Simulation summary

formula	space group	case	theory	remark	result
Ba2Ca2Ag4Te3SF4	I4mm, tetragonal	-	PBEsol+D3(BJ)	doubtful: it includes the strain energy of another functional's geometry	formation energy -2.05 eV per atom
Cs2PbCl2Br2	I4/mmm, tetragonal	(100) face, 14.0 Å film	r2SCAN meta-GGA	-	IP 5.47 eV
Sr8Ca	I4/mmm, tetragonal	-	r2SCAN meta-GGA	-	formation energy 0.01 eV per atom
K2NaGaI4	P2/m, monoclinic	-	r2SCAN meta-GGA	-	unit-cell edge length a 8.356 angstrom; lattice parameter b 4.809 angstrom; c lattice constant 8.382 angstrom; lattice angle β of the conventional cell 109.3 degrees
LaSeO3F	P21/m, monoclinic	(001) face, 20.1 Å film	HSE06 hybrid DFT	-	calculated minimum direct band gap 5.564 eV
LiBi4Nb3O14	C2/c, monoclinic	neutral missing Bi atom (7-fold site), 44-atom cell	r2SCAN meta-GGA	-	calculated highest occupied to lowest unoccupied eigenvalue gap 0.449 eV
HgSiO3	R-3c	-	HSE06 hybrid DFT	-	mass per unit volume 9.664 g cm⁻³; average nearest-neighbor distance 1.919 angstrom; unit-cell edge length a 5.106 angstrom; c lattice constant 12.63 angstrom; Si–neighbour distance averaged over the 6 closest atoms 1.836 angstrom
Cd2HgSe2Te	Cm, monoclinic	(010) face, 4.4 Å film	HSE06 hybrid DFT	-	calculated minimum direct band gap 2.441 eV